Calculated properties

At the AM05 level, neutral Ti on the Pd site (Ti_Pd) in Co1 Pd2 Ti3 [P4/mmm, No. 123] (24 atoms per supercell) (remark: doubtful) shows a total spin magnetic moment of the cell of 0.014 Bohr magnetons.

According to r2SCAN+rVV10, Sn substituting for Co in Rb2AgCoCl6 [Fm-3m] (1 in 4) has a total spin magnetic moment of the cell of 7 Bohr magnetons and a highest spin moment of any atom of 2.461 Bohr magnetons.

At the LDA+U level, a neutral Rb vacancy (7-fold site) in RbMnO2 [P-1] (24-atom cell) (remark: not the ground state) shows a total spin magnetic moment of the cell of 23 Bohr magnetons and a highest spin moment of any atom of 3.787 Bohr magnetons.

At the WC level, a neutral Al-on-As antisite (site 2 of 2) in Al4PAs3 [I-42m] (64-atom cell) shows a total spin magnetic moment of the cell of 1.994 Bohr magnetons and a highest spin moment of any atom of 0.184 Bohr magnetons.